{"formula": "Ta3NbSn2O12", "sg": "P1", "xc": "PBEsol0+SOC", "cell volume per atom [Å^3/atom]": 12.6}
{"formula": "CsRbNaYCl6", "sg": "F-43m", "xc": "LDA", "cell volume per atom [Å^3/atom]": 27.7}
{"formula": "Ti4Ru5Sn (101)", "sg": "P4/mmm", "case": "9.0 Å film", "xc": "HSE", "remark": "doubtful: it includes the strain energy of another functional's geometry", "surface formation energy [J m-2]": 2.92}
{"formula": "Cu2MnSiS4", "sg": "I-42m", "case": "(100) surface, 10.6 Å film", "xc": "WC", "largest single-site spin moment (m_max) [μB]": 3.985}
{"formula": "Al2SiTe", "sg": "I-42d", "xc": "PET-OMAD-S (machine-learned potential)", "remark": "without LO-TO splitting", "maximum zone-center phonon frequency (no LO-TO splitting) [cm⁻¹]": 469}
{"formula": "Hf3ZrFe4", "sg": "P4/mmm", "xc": "MACE-MPA-0 (machine-learned potential)", "remark": "without LO-TO splitting", "maximum zone-center phonon frequency (no LO-TO splitting) [cm⁻¹]": 241}
{"formula": "RhAsS", "sg": "Pca21", "case": "ruthenium at the rhodium position (Ru_Rh), 1 in 8", "xc": "r²SCAN", "substitution energy [eV]": 1.21}
{"formula": "ZrNbRu2 (110)", "sg": "Fm-3m", "case": "6.7 Å film", "xc": "GGA-PBEsol", "WF [eV]": 4.43}
{"formula": "La3Ni2N3P2", "sg": "I4/mmm", "case": "neutral vacancy on the nitrogen sublattice (V_N) (next to 6 La), 50-atom cell", "xc": "r²SCAN", "average outward displacement of the defect's nearest neighbors [angstrom]": 0.160, "maximum atomic displacement in the host lattice [angstrom]": 0.180}
{"formula": "BaSrPt2Ga2", "sg": "P-3m1", "xc": "optB88-vdW", "DOS within ~0.2 eV of EF [states/eV per atom]": 0.568}
{"formula": "Y4SiAs2Se (100)", "sg": "I-4m2", "case": "14.3 Å film", "xc": "r²SCAN", "surface formation energy [J m-2]": 0.74}
{"formula": "MgSc2GeO6", "sg": "R3", "case": "neutral interstitial oxygen (O_i), 40-atom cell", "xc": "DD-r2SCANH", "computed largest Eg near the Fermi energy [eV]": 7.277, "computed HOMO-LUMO gap [eV]": 7.277}